Simulation summary

crystal, method, remark, enthalpic barrier at 298 K from infinitely separated reactants along the singlet reaction path [kJ mol⁻¹]
the gas-phase ligand exchange TaI5 + SiCl4 → TaClI4 + SiCl3I, PW6B95-D3(BJ)//ωB97X-D3(BJ), not checked against measurements, 77.0
reaction of SiCl(CH₃)₃ with CH₃SH to form SiCl(CH₃)₂(SCH₃) and CH₄ in the gas phase, PBE0-D3(BJ)//ωB97X-D3(BJ), the same calculation in ωB97M-V missed its lab check on activation energies, 191.8